First-principles data

compound, space group, method, harmonic mean of the directional hole effective masses [m0]
Cs2PdTe2, Immm, MS1, 0.827